{"formula": "Ta substituting for Al at the (211) twin boundary in θ-CuAl2", "case": "2.71 solute atoms per nm²", "xc": "DFT-r2SCAN", "remark": "may include another fault beside the boundary; the solute changed the boundary's structure", "closest Ta-Cu approach [Å]": 2.67, "closest Ta-Al approach [Å]": 2.70, "QTAIM (Bader) atomic charge of the Ta solute [e]": 0.44, "increase in normal expansion over the pure, solute-free grain boundary [Å]": 0.01}